Calculated properties

According to rev-vdW-DF2 on r2SCAN+rVV10 geometries, one Cl2 molecule in non-crystalline SiO₂ (lowest-energy interstitial site of one cell, centre 3.43 Å from the nearest pristine host atom, shortest contact with the host Cl···O 2.90 Å) (remark: not checked against measurements; a learned potential made the glass) has a solution energy (relative to the free gas, negative if bound) of -0.60 eV. At the LAK on r2SCAN geometries level, an O atom (bonded to 2 In and 1 Zn; 2.53 Å from the defect) at interstitial H (charge -1; as H on metal; nearest metals Zn at 1.6 Å, Zn at 1.7 Å, Ga at 2.7 Å, Zn at 3.1 Å and In at 3.1 Å) in amorphous InGaZnO4 of low density (5.24 g/cm³) (remark: such values missed their lab check; a learned potential made the glass; usually not the lowest form at this charge) shows an electric quadrupole coupling constant C_Q of the O-17 nucleus of 5.71 MHz. At the HSE06 level, Ga on Si's site next to Sn on Si's site in diamond cubic Si (space group Fd-3m) (charge 0, spin 1/2, about C3v symmetry, nucleus: Si with 4 Si at 2.35 to 2.36 Å, 5.97 Å from the atom with the most spin, mean of 3 alike) (remark: probably depends on the cell's size) shows an integrated spin magnetization in the atom's Voronoi volume of 0.030 electrons, a s-orbital spin population in the atom's PAW sphere of 0.001 electrons, a local p-channel spin population (PAW-sphere projection) of 0.013 electrons and an atomic d spin population ρd (PAW sphere) of 0.001 electrons. According to rev-vdW-DF2, Al(N(CH₃)₂)2Cl → Al(N(CH₃)₂)2 + Cl (all species adsorbed, RuAl(100), Al termination) has an Al-Cl bond length in the transition state (breaking bond) of 3.69 angstrom, an imaginary frequency of the transition state (magnitude, rigid slab) of 57 cm-1, a Bader charge on the adsorbate in the transition state (net) of -0.68 e and a zero-point vibrational energy correction to the forward reaction barrier of -0.04 eV. According to transition-state theory on r2SCAN+rVV10, (dimethylamino)dimethyl(octyl)silane adsorbed on clean (0001) facet of Ru (lateral cell area: 1.57 nm²) (remark: crowded by its periodic images) has an Arrhenius activation energy of molecular desorption at 250 °C of 2.49 eV, a log10 of the pre-exponential factor for molecular desorption in s⁻¹ at 250 °C of 21.5, a log10 of the first-order rate constant for molecular desorption in s⁻¹ at 150 °C of -8.2, a log10 of the first-order rate constant for molecular desorption in s⁻¹ at 250 °C of -2.5, a log10 of the first-order rate constant for molecular desorption in s⁻¹ at 350 °C of 1.4 and a log10 of the first-order rate constant for molecular desorption in s⁻¹ at 450 °C of 4.1. According to r2SCAN, the (Si_{Hf}–Hᵢ) defect complex in m-HfO₂ (defect charge of +1) (remark: such values missed their lab check, which had only other elements; the frozen core may make Hf's shifts 10 to 20% too large) has an initial-state ΔBE(Hf 4f) vs. defect-free crystal (single atom at r = 3.3 Å from defect center) of 0.34 eV, a Hf 4f binding energy shift from the defect-free crystal in the initial-state approximation, for one atom 3.4 Å from the defect centre (lower value of 2 site types at this distance) of 0.05 eV, a Hf 4f BE(defective) − BE(pristine), initial state only, single atom, higher-valued of 2 kinds of site at 3.4 Å from the defect centre of 0.63 eV, an initial-state ΔBE(Hf 4f) vs. defect-free crystal (single atom at r = 3.5 Å from defect center) of 0.08 eV, an initial-state ΔBE(Hf 4f) vs. defect-free crystal (single atom at r = 3.7 Å from defect center) of 0.13 eV and an initial-state ΔBE(Hf 4f) vs. defect-free crystal (single atom at r = 4.0 Å from defect center) of 0.26 eV. According to r2SCAN+rVV10, C on S's site in free-standing monolayer 1T-PtS2 (remark: such values missed their lab check) has a (+1/0) level relative to the valence band maximum of -0.21 eV, a donor ionization energy (+1/0) of 2.27 eV, a vacuum-aligned ε(+1/0) of -6.88 eV, an acceptor ionization energy (0/-1) of 1.98 eV, a (0/-1) level's depth below the conduction band minimum of 0.08 eV and a vacuum-aligned ε(0/-1) of -4.70 eV. According to r2SCAN, an O atom (bonded to 3 Ga; 2.73 Å from the defect) at an O vacancy holding one H (charge -1; as H on metal; the missing O was bonded to 2 Ga and 2 Zn; nearest metals Ga at 1.4 Å, Ga at 1.7 Å, Ga at 2.1 Å, Ga at 3.0 Å and Ga at 3.6 Å) in amorphous Ga-Zn oxide (Ga:Zn = 5:1) (remark: such values missed their lab check; a learned potential made the glass; metals trap two of the electrons, and in HSE06 such forms are almost never as stable as charge +1) has an electric quadrupole coupling constant C_Q of the O-17 nucleus of 6.01 MHz and a quadrupolar asymmetry of 0.47. At the PBEsol level, Cu2ScAl (space group Fm-3m) (remark: not checked against measurements) shows a λ of 0.306, an electron–phonon transport coupling parameter of 0.318 and a logarithmically averaged phonon energy ħω_log of 14.8 meV. According to r2SCAN, a Zn atom (bonded to 4 O; 2.68 Å from the defect) at an O vacancy holding two H (charge +2; as one H on metal and a hydroxyl; the missing O was bonded to 2 In and 2 Zn; nearest metals Zn at 1.8 Å, In at 2.1 Å, In at 2.4 Å, Zn at 3.0 Å and Ga at 3.4 Å) in amorphous In-Ga-Zn-O (In:Ga:Zn = 1:1:2) (remark: not checked against measurements; a learned potential made the glass; without the cell's charged background, about 0.2 eV higher per unit of positive charge; with the core hole its sign may differ) has a Zn 1s XPS binding energy shift (initial-state approximation) referenced to the mean of all Zn sites in the defect-free film of 0.06 eV and an initial-state Zn 1s core-level binding energy shift relative to the same atom in the defect-free structure of 0.22 eV. At the r2SCAN+rVV10 level, the etch step (*C)2SiF2 + HF(g) → (*C)SiF3 + *CH (HF breaking the Si-C back bond; once the site has reacted with 1 HF) on (0001)-oriented 4H-SiC in which every outermost silicon atom carries one hydrogen atom (periodic slab with a lateral area of 0.98 nm²) (remark: not checked against measurements; on the hexagonally stacked one of this polytype's two terraces) shows a reactant adsorption energy (negative if bound) of -0.22 eV. At the rev-vdW-DF2 level, Cu_Al in RhAl(110) (Al/Rh-terminated, site depth 2.2 Å) (remark: this method missed its lab check on pure metals; run without spin, though it may be magnetic) shows an E_sub (Cu replacing Al, solid Cu and Al as references) of 2.04 eV and a ΔE_seg (this site minus the equivalent site at 4.3 Å depth) of 0.20 eV.